Compound  Symmetry  Case  Method  Result
Fe3Pd4(31-1)  C2/m  Fe3Pd4 termination above Fe3Pd4  r²SCAN  vertical relaxation of surface palladium (negative towards the centre of the slab) 0.01 Å
Sc5Ir4Si10(210)  P4/mbm  Si termination above a half layer of Si, Si (out of ScSi), ScIr (out of ScIr2), Si, Sc (out of ScSi), ScSi, a half layer of Si and Ir2Si  r²SCAN  workfunction 4.14 eV